SiO2 on the polar faces of 4H-SiC, interstitial C (charge 0; 2.4 Å into the 4H-SiC from the interface at the C face (000-1) of 4H-SiC; nearest its centre are C at 0.0 Å, C at 1.4 Å and C at 1.5 Å) in a stack | PBEsol on HSE06 geometries (remark: atoms' shifts narrowly missed their lab check; one small model of the interface) | initial-state C 1s binding-energy shift caused by the defect (one atom 3.2 Å from the defect's centre) 0.07 eV | initial-state Si 2p binding-energy shift caused by the defect (one atom 3.3 Å from the defect's centre) 0.02 eV | initial-state C 1s binding-energy shift caused by the defect (one atom 3.4 Å from the defect's centre) 0.03 eV